First-principles data

Formula & System & Functional & Remark & Negative base-10 logarithm of the acid dissociation constant at 25 °C \\
\hline
the aqueous equilibrium H2S2O3 ⇌ HS2O3⁻ + H⁺ & ligand, in any protonation state: thiosulfate & LC-ωPBE-D3(BJ)/SMD//B3LYP-D4 with no outer waters and a literature proton hydration energy & the same calculation in ωB97M-V/SMD missed its lab check; the method's mean absolute error on like measurements is 3.8 log units & -9.6 \\